| crystal | system | theory | remark | (+1/-1) charge transition level above the VBM of amorphous Y<sub>2</sub>O<sub>3</sub> [eV] |
|---|---|---|---|---|
| interstitial H near the interface of amorphous Y2O3 on amorphous SiO2 | 2.0 Å into the amorphous SiO2 from interface 1, bonded to 1 O at charge +1, bonded to 1 Si at charge -1 | DFT-r2SCAN | one site in one model; includes a wider rearrangement of the stack; not converged with the cell's size; the same calculation in HSE06 missed its lab check | 2.37 |